Calculated properties

formula & case & theory & remark & thermochemical threshold energy at 0 K [eV] \\
\hline
the gas-phase dissociative ionization e⁻ + CoCl2(thf) → CoCl2⁺ + THF + 2 e⁻ & thf: tetrahydrofuran & PBE0-D3(BJ)//ωB97X-D3(BJ) & not checked against measurements & 11.38 \\
the gas-phase ion-pair formation e⁻ + MnCp(CO)(PF3) → Mn(CO)(PF3)⁺ + Cp⁻ + e⁻ & - & r2SCAN-D4//ωB97X-D3(BJ) & not checked against measurements; a ground state's spin is unsure & 9.00 \\
gas-phase dissociative ionization e⁻ + TaCl4(NHMe) → TaCl3(NHMe)⁺ + Cl + 2 e⁻ & - & CCSD(T)//ωB97X-D3(BJ) & not checked against measurements & 10.40 \\
gas-phase dissociative ionization e⁻ + Pt(CO)3(PMe3) → Pt(CO)3 + PMe3⁺ + 2 e⁻ & - & PBE0-D3(BJ)//ωB97X-D3(BJ) & not checked against measurements & 8.92 \\
neutral loss of PH$_{3}$ on electron ionization of gaseous ZrF$_{4}$(PH$_{3}$) (products: ZrF$_{4}$⁺ + PH$_{3}$ + 2 e⁻) & - & CCSD(T)//ωB97X-D3(BJ) & not checked against measurements & 14.52 \\
the gas-phase ion-pair formation e⁻ + TaCl2(NMe2) → TaCl2⁻ + NMe2⁺ (rearranged) + e⁻ & - & B2GP-PLYP-D3(BJ)//ωB97X-D3(BJ) & not checked against measurements; a ground state's spin is unsure & 8.34 \\
gas-phase dissociative ionization e⁻ + Zr(vinyl)(NMe2)3 → Zr(NMe2)3 + C2H3⁺ + 2 e⁻ & - & r2SCAN-D4//ωB97X-D3(BJ) & not checked against measurements & 12.06 \\
gas-phase ion-pair formation e⁻ + MoO2H(iPr-amd) → MoO2H⁻ + iPr-amd⁺ (rearranged) + e⁻ & iPr-amd: N,N'-diisopropylacetamidinato & PBE0-D3(BJ)//ωB97X-D3(BJ) & not checked against measurements & 7.94 \\
gas-phase dissociative electron attachment e⁻ + PhCF3 → C7H5F2 (SMILES F[C](F)c1ccccc1) + F⁻ & parent molecule: trifluoromethylbenzene & CCSD(T)//ωB97X-D3(BJ) & not checked against measurements & 1.79 \\
gas-phase dissociative ionization e⁻ + V(SMe)4 → V(SMe)3⁺ (rearranged) + SMe + 2 e⁻ & - & PBE0-D3(BJ)//ωB97X-D3(BJ) & not checked against measurements & 9.83 \\
gas-phase dissociative electron attachment e⁻ + As(OH)(OiPr)2 → As(OH)(OiPr)⁻ + OiPr & - & r2SCAN-D4//ωB97X-D3(BJ) & not checked against measurements & 2.45 \\
e⁻ + Pt(OH)(hexafluoroacetylacetonate) → Pt(OH) + rearranged hexafluoroacetylacetonate⁺ + 2 e⁻ in the gas phase & hfac: hexafluoroacetylacetonato & ωB97M-V//ωB97X-D3(BJ) & not checked against measurements & 13.51 \\